First-principles data

Q: What does HSE06-D3//r2SCAN+rVV10 give for CF2 adsorbed on Si(111), with one F on each top Si atom (coverage 0.87 per nm², reacted: CF3 (with F from the surface, on Si)) (remark: not checked against measurements; an idealized termination; other products may be lower)?
A: The reaction energy for chemisorption from the gas, with reaction at the surface (negative = exothermic) is -1.37 eV.